Simulation summary

Calculations on Si on C's site next to interstitial O in 4H-SiC in P63mc (4H polytype, charge -1, spin 1/2, on the hexagonal site of C, about Cs symmetry, nucleus: Si with 1 O at 1.82 Å and 4 Si at 2.15 to 2.24 Å, part of the defect and with the most spin) with r2SCAN on HSE06 geometries (remark: this charge is never the stable one) yield a spin density integrated over the atom's Voronoi cell of 0.203 electrons.
With DD-PBE0 on HSE06 geometries, we obtain for Al on Hf's site next to Ta on Hf's site in monoclinic HfO2 in P21/c (charge -1, spin 1/2, about C1 symmetry, nucleus: Hf with 7 O at 2.03 to 2.25 Å, 3.38 Å from the atom with the most spin) a spin density integrated over the atom's Voronoi cell of 0.006 electrons.